crystal, space group, case, functional, vacuum work function [eV]
B2 LuRh (110), -, -, r²SCAN, 3.84
C14 zirconium dialuminide (11-22), #194, -, r²SCAN, 4.05
Ba2Nb4O7, I4/mmm, (001) surface, r²SCAN, 1.06
Ag1 Cu3 Th2 (20-21), #191, -, r²SCAN, 3.51
Ge1 Ir1 Ta1 (110), #216, -, r²SCAN, 4.46
Bi4 Pb3 Pd3 (061), #63, -, r²SCAN, 4.05
Sc6InGa, Fm-3m, (110) surface, r²SCAN, 2.74
Ac1 Cu1 Sb2 (112), #139, -, r2SCAN+rVV10, 3.71
Pd7B4, C2/c, (20-1) surface, r²SCAN, 4.60
MgPt, P4/mmm, (100) surface, r²SCAN, 4.06
alpha-RhBi2 (11-1), -, -, r²SCAN, 4.02
Fe1 N4 V3 (10-14), #194, -, r²SCAN, 4.12
Se2 Si1 V2 (0001), #164, -, r²SCAN, 5.20
Hg1 Na2 Pd9 (113), #123, -, r²SCAN, 4.17
CoAl3, C2/m, "(001) surface, no spin", r²SCAN, 4.18
Co1 Ni2 Ta1 (041), #63, -, r²SCAN, 4.81
Al1 Pt1 Si1 (110), #216, -, r²SCAN, 4.78
LaNi2B2C, I4/mmm, "(112) surface, no spin", r²SCAN, 3.43
W2Tc3, P42/mnm, (100) surface, r²SCAN, 4.54
Fe7 Ga3 (100), #12, -, r²SCAN, 4.10
Ge5 Y2 (113), #59, -, r²SCAN, 3.97
B2 Fe1 Lu1 (101), #62, -, r²SCAN, 2.96
Ni4 Pt5 (001), #12, -, r²SCAN, 4.80
As4 C6 Zr9 (0001), #164, -, r²SCAN, 5.10